Simulation summary

vdW-DF gives Sn substituting for Al in Au5Al2 (P-1) (1 in 8) a density of states N(E) averaged over approximately EF ± 0.4 eV of 0.258 states/eV per atom.

DFT-LDA predicts that a neutral S monovacancy (site 2 of 2) in rhombohedral SnSTe (R3m) (calculated in a cell of 24 atoms) has a density of states N(E) averaged over approximately EF ± 0.4 eV of 0.313 states/eV per atom.

HLE17 gives a Sr-for-K substitution in tetragonal CsKIn2Pb2 (P4mm) (1 in every 4 substituted) (remark: doubtful) a density of states N(E) averaged over approximately EF ± 0.4 eV of 0.240 states/eV per atom.

r2SCAN+rVV10 predicts that a Pd-for-Rh substitution in orthorhombic MgZrRh (Pnma) (1 in every 8 substituted) has a density of states N(E) averaged over approximately EF ± 0.4 eV of 0.575 states/eV per atom.

WC predicts that orthorhombic CuAsSe (Pnma) has a density of states N(E) averaged over approximately EF ± 0.4 eV of 0.159 states/eV per atom.

rev-vdW-DF2 gives a Ge-for-Pd substitution in B2 PdAl (1 in every 16 substituted) a density of states N(E) averaged over approximately EF ± 0.4 eV of 0.303 states/eV per atom.

HSEsol predicts that a neutral In-on-Ta antisite in TaNi6In (P4/mmm) (32-atom cell) (remark: doubtful: the average over energy may be far from the value at the Fermi level itself, and can even change the other way) has a density of states N(E) averaged over approximately EF ± 0.4 eV of 0.323 states/eV per atom.

MS2 gives neutral Ag on the W site in cubic W3Ag (Pm-3m) (calculated in a cell of 32 atoms) a density of states N(E) averaged over approximately EF ± 0.4 eV of 0.595 states/eV per atom.

LAK gives cubic ZrV4W (F-43m) a density of states N(E) averaged over approximately EF ± 0.4 eV of 1.343 states/eV per atom.

GGA-PBEsol predicts that InAlNSb (P3m1) has a density of states N(E) averaged over approximately EF ± 0.4 eV of 0.194 states/eV per atom.

HSE predicts that In substituting for Sb in Cu3SbSe4 (I-42m) (1 in 4) has a density of states N(E) averaged over approximately EF ± 0.4 eV of 0.268 states/eV per atom.

HSE predicts that an Y-for-La substitution in tetragonal LaCo2BP (I4mm) (1 in every 5 substituted) has a density of states N(E) averaged over approximately EF ± 0.4 eV of 0.338 states/eV per atom.

HSE gives an Au-for-Ir substitution in Cu3Au-type VIr3 (1 in every 24 substituted) a density of states N(E) averaged over approximately EF ± 0.4 eV of 0.417 states/eV per atom.

HSE gives triclinic Fe4Pt3Co (P-1) a density of states N(E) averaged over approximately EF ± 0.4 eV of 0.326 states/eV per atom, a spin polarization around the Fermi energy of -49.28 % and a maximum spin magnetic moment on a single atom of 3.513 μ_B.

HSE predicts that a Pb-for-Ga substitution in hexagonal V2GaC (P6_3/mmc) (1 in every 8 substituted) has a density of states N(E) averaged over approximately EF ± 0.4 eV of 0.413 states/eV per atom.

HISS predicts that a neutral Si vacancy (next to 3 Ge, 3 Mo, 2 Si and 2 Ta) in TaMo3Ge4Si4 (Pm) (24-atom cell) has a density of states N(E) averaged over approximately EF ± 0.4 eV of 0.286 states/eV per atom.

GGA-PBEsol predicts that neutral Ge on the Si site (site 3 of 5) in triclinic Sn2Si5C6Ge (P1) (calculated in a cell of 28 atoms) has a density of states N(E) averaged over approximately EF ± 0.4 eV of 0.097 states/eV per atom.

optB88-vdW predicts that Ti2Ru3Ni2Al3 (P4mm) has a density of states N(E) averaged over approximately EF ± 0.4 eV of 0.433 states/eV per atom.

HSE12s gives CrCoGe (P63/mmc) (remark: doubtful: the run may have ended in a false, metastable or unconverged electronic or spin state) a density of states N(E) averaged over approximately EF ± 0.4 eV of 0.455 states/eV per atom, a spin polarization around the Fermi energy of -14.17 % and a maximum spin magnetic moment on a single atom of 3.279 μ_B.

GGA-PBEsol gives a neutral Nb monovacancy (next to 4 Nb and 4 V) in cubic Nb3V (Fm-3m) (calculated in a cell of 32 atoms) a density of states N(E) averaged over approximately EF ± 0.4 eV of 1.388 states/eV per atom.

vdW-DF-cx predicts that keithconnite (Pd20Te7) has a density of states N(E) averaged over approximately EF ± 0.4 eV of 0.456 states/eV per atom.

rev-vdW-DF2 predicts that a neutral C monovacancy (next to 6 Ta) in trigonal HfTa3C2As2 (P3m1) (calculated in a cell of 32 atoms) has a density of states N(E) averaged over approximately EF ± 0.4 eV of 0.327 states/eV per atom.

GGA-PBEsol predicts that Mn substituting for Ir in LaTa2Ir2 (I4/mmm) (1 in 10) has a density of states N(E) averaged over approximately EF ± 0.4 eV of 0.621 states/eV per atom.

r²SCAN predicts that a neutral Pt monovacancy (site 3 of 3) in orthorhombic La4Pt3Zn (Pmm2) (calculated in a cell of 32 atoms) has a density of states N(E) averaged over approximately EF ± 0.4 eV of 0.816 states/eV per atom.